| formula | symmetry | system | functional | remark | work function Φ [eV] |
|---|---|---|---|---|---|
| YIr$_{2}$P$_{2}$ | - | (100) slab, ~8 Å thick, indexed on the ordered crystal's axes, outermost Ir replaced by Rh | HISS | - | 4.3 |
| TaMo$_{4}$S$_{10}$ | Cm, monoclinic | ultrathin sheet, layer number N = 1 | HSE06+D3(BJ) | - | 6.1 |
| ScZr$_{4}$N$_{4}$(001) | I4/m, tetragonal | 9.1 Å thick layer | DFT (r2SCAN) | - | 2.6 |
| Mg$_{4}$Cu$_{2}$Zn(0001) | R-3m, rhombohedral | 14.1 Å thick layer | DFT (PBEsol) | - | 3.4 |
| LaCr$_{2}$P$_{2}$(101) | I4/mmm, tetragonal | 3.6 Å thick layer | DFT (PBEsol) | - | 4.3 |
| Ta$_{2}$MoS$_{5}$Se | - | ultrathin sheet | hybrid DFT (HSE06) | doubtful | 6.1 |
| ScZrSnC | P63mc | (11-20) surface, 5.0 Å film | hybrid DFT (HSE06) | - | 3.2 |
| Ag$_{4}$CuIn(110) | P4/mmm, tetragonal | 4.2 Å thick layer | DFT (PBEsol) | - | 4.5 |
| Hf$_{4}$NiSi(101) | P4/mcc, tetragonal | 8.0 Å thick layer | rMS-RPBEl | - | 3.4 |
| ordered ScAs$_{0.5}$Sb$_{0.5}$(110) | P4/mmm, tetragonal | 8.4 Å thick layer | DFT (PBEsol) | doubtful | 4.2 |
| CaPt$_{2}$GaSi(100) | P4/nmm, tetragonal | 6.2 Å thick layer | TM | - | 4.0 |
| BaSc$_{2}$S$_{3}$(11-20) | P-3m1, trigonal | 5.7 Å thick layer | DFT (PBEsol) | - | 2.5 |
| Ge$_{9}$C(11-20) | R3m, rhombohedral | 7.8 Å thick layer | DFT (PBEsol) | - | 4.5 |
| Ti$_{3}$Ni$_{3}$GeSi$_{2}$ | - | (10-10) slab, ~10 Å thick, indexed on the ordered crystal's axes, outermost Si replaced by V | hybrid DFT (HSE06) | - | 3.4 |
| Pd2Au2Ag3 | C2/m | (001) surface, 12.5 Å film | MS-B86bl | - | 4.2 |
| Hf$_{2}$VPt(110) | P4/mmm, tetragonal | 6.9 Å thick layer | vdW-DF2 | - | 4.4 |